Simulation summary

Q: What does HSE06 ΔSCF on r2SCAN geometries give for a molybdenum substitutional on tungsten neighboring a vacant sulfur site (MoW–VS) in tungstenite (WS$_{2}$) in P6$_{3}$/mmc (2H polytype, at the measured lattice, charge 0, atom: S with 2 W at 2.36 Å and 1 Mo at 2.37 Å, 2.4 Å from the defect) (remark: such values missed their lab check, which had only other elements)?
A: The binding-energy shift of the S 2p photoemission peak from its position in the defect-free material is -0.12 eV.

Task: estimate the PBEsol ΔSCF on r2SCAN geometries result for a sulfur substitutional on nitrogen neighboring a sulfur substitutional on nitrogen (SN–SN) in wurtzite AlN (charge 0, atom: S with 4 Al at 2.20 to 2.42 Å, part of the defect) (remark: such values missed their lab check, which had only other elements).
Answer: ΔE$_{B}$(S 2p) relative to S_N (q = +1) -0.75 eV

Q: What does r2SCAN ΔSCF give for Li on Ga's site next to S on O's site in β-Ga2O3 in C2/m (charge +2, on the Ga site with 6 O at 1.94 to 2.07 Å and the O site with 4 Ga at 1.87 to 2.07 Å, atom: S with 2 O at 1.60 Å, 1 Li at 2.30 Å and 1 Ga at 2.41 Å, part of the defect) (remark: such values missed their lab check, which had only other elements)?
A: The ΔE$_{B}$(S 2p) relative to S_O (q = 0) is 5.16 eV, the initial-state term of ΔE$_{B}$(S 2p) (reference: S on the O site, defect charge 0) is 4.84 eV and the final-state contribution to the S 2p core-level shift relative to S on the O site in charge state 0 is 0.32 eV.